| compound | space group | system | measured | theory | result |
|---|---|---|---|---|---|
| intermetallic Ba2Mg2PtZn5 | P4mm, tetragonal | - | - | DFT-r2SCAN | E_form -0.34 eV/atom |
| Rb2TlInS4 (rubidium thallium indium sulfide) | C222, orthorhombic | - | - | r2SCAN+rVV10 | magnetic moment per atom 0.00 μB per atom |
| MoN2 (molybdenum nitride) | P63/mmc, hexagonal | - | - | DFT-r2SCAN | shear modulus G 217 GPa; elastic modulus 539 GPa |
| CaAlSi (calcium aluminum silicide) | I41md, tetragonal | - | - | DFT-r2SCAN | shear modulus G 46 GPa; elastic modulus 112 GPa |
| Cu2ZnO3 (copper zinc oxide) | F222, orthorhombic | - | - | DFT-r2SCAN | atomic volume 11.1 A^3/atom |
| RbAu2TaSe4 | P2 | - | - | DFT-r2SCAN | E_form -0.72 eV/atom |
| K2Cu2ThS4 (potassium copper thorium sulfide) | C2/m, monoclinic | - | - | r2SCAN+rVV10 | density ρ 4.60 g cm⁻³; energy relative to the most stable decomposition products 0 meV per atom; cohesive energy 4.62 eV/atom |
| Pb2GeSe4 | Ama2, orthorhombic | - | - | HSEsol | E_form -0.46 eV/atom |
| HgCl (mercury chloride) | Fdd2, orthorhombic | - | Hg2Cl2 (I4/mmm): cohesive energy = 631.21 kJ/mol (enthalpy of atomisation at 298.15 K); Hg2Cl2 (calomel, tetragonal, I4/mmm): density = 7.15 g/cm³ | r2SCAN+rVV10 | density ρ 7.38 g cm⁻³; energy relative to the most stable decomposition products 21 meV per atom; cohesive energy 1.75 eV/atom |
| Tl2AgCuTe2 (thallium silver copper telluride) | P21/m, monoclinic | - | - | r2SCAN+rVV10 | shear modulus G 16 GPa; elastic modulus 43 GPa |
| carrollite (Co2CuS4) | - | - | - | DFT-r2SCAN | magnetic moment per atom 0.00 μB per atom |
| CaNiGe3 (calcium nickel germanide) | I4mm, tetragonal | - | - | DFT-r2SCAN | density ρ 5.83 g cm⁻³; energy relative to the most stable decomposition products 15 meV per atom; cohesive energy 4.12 eV/atom; electronic DOS g(EF) 0.31 per eV per atom |
| Li3Co2P3O11 | P1, triclinic | element: Li | - | r2SCAN+U | average lithium binding energy Eb 4.66 eV/atom; average voltage for full Li extraction 4.66 V; ΔV/V0 on Li insertion (V0 = volume of the Li-free host) 2.2 %; energy above the convex hull of competing phases for the host emptied of all lithium 107 meV per atom; gravimetric energy density as a cathode for Li-ion batteries 920 Wh/kg |
| Tl3BS3 | P21/m, monoclinic | - | - | DFT-PBE | E_form -0.43 eV/atom |
| Rb2GeBr6 | Fm-3m, cubic | - | - | DFT-PBE | calculated min. direct gap 0.78 eV |
| CrGe (chromium germanide) | Amm2, orthorhombic | - | - | DFT-r2SCAN | density ρ 6.39 g cm⁻³; cohesive energy 3.64 eV/atom; electronic DOS g(EF) 0.554 per eV per atom |